When Rh2CuInB (P4/mmm) is calculated with DFT-PBEsol, the lowest optical phonon at the zone centre (negative if imaginary) is 58.85 cm⁻¹. When Sn₄PbGeSi₂ (No. 8) (biaxially strained by +1.5% in the (001) plane) is calculated with DFT-PBEsol, the lowest optical phonon at the zone centre (negative if imaginary) is 21.00 cm⁻¹. When chalcopyrite CuGaTe₂ (uniaxial strain ∥ [100]: +3%) is calculated with DFT-r2SCAN, the lowest optical phonon at the zone centre (negative if imaginary) is 59.58 cm⁻¹. When ScGa₂Al₂N₅ (No. 160) (biaxially strained by +0.5% in the (0001) plane) is calculated with HSE12, the lowest optical phonon at the zone centre (negative if imaginary) is 70.02 cm⁻¹. When Ge3In2S6 (R3m) (on the lattice of Ge3Bi2S6) is calculated with rVV10, the lowest optical phonon at the zone centre (negative if imaginary) is 21.51 cm⁻¹. We ran DFT-PBEsol on V₅Mo (No. 164) (biaxially strained by +1.2% in the (0001) plane) and found that its lowest optical phonon at the zone centre (negative if imaginary) is 174.3 cm⁻¹. In the lab, unstrained AlN (P63mc) shows a thermal conductivity of 170 W/(m K) (packaging ceramic) and a thermal conductivity of 260 W/(m K) (substrate ceramic). When AlN (uniaxial strain ∥ [0001]: +1%) is calculated with DFT-r2SCAN, the lowest optical phonon at the zone centre (negative if imaginary) is 246.9 cm⁻¹, the mean lattice thermal conductivity at 300 K is 315.0 W/(m K), the lattice thermal conductivity across the c axis at 300 K is 327.8 W/(m K), the lattice thermal conductivity along the c axis at 300 K is 289.4 W/(m K) and the mean lattice thermal conductivity at 300 K with a single isotope of each element is 315.4 W/(m K). We ran SevenNet-0 (machine-learned potential) on Sr₄ZnIn (No. 123) (uniaxial strain ∥ [001]: -1.2%) and found that its lowest optical phonon at the zone centre (negative if imaginary) is 22.43 cm⁻¹.